DFT results

At the ωB97M-V/SMD//B3LYP-D4 level, aqueous-phase scission of the silicon–oxygen bond in Si(OH)3-OSi(OH)3 (a molecular model for SiO2) by HF (extra explicit waters: 6, etchant: 1 M, mechanism: associative) (remark: this method missed its lab check) shows an electronic energy of the entrance-channel complex relative to the separated-reactant asymptote of -79.3 kJ/mol, an electronic energy of the first saddle point (Si–F bond formation) measured from the separated reactants of -49.8 kJ/mol, a first-intermediate (adduct) electronic energy relative to the free reactants of -66.5 kJ/mol, an electronic energy of TS2 (H transfer) relative to the separated reactants of -56.1 kJ/mol, a ΔEel(separated reactants → adduct IM2) of -60.6 kJ/mol and a TS3 electronic energy (Si-O bond breaks, vs. free reactants) of -54.3 kJ/mol.

At the r2SCAN+rVV10 level, a (11-20) slab in vacuum with 10 cation layers cleaved from bulk wurtzite GaN (space group P6_3mc) (3 H2O adsorbed on each surface per 29 Å² cell) (remark: not checked against measurements) shows a mean surface M–(μ_3-O) bond distance of 1.92 Å and an avg. Bader charge of surface O (CN = 3) of -1.32 e.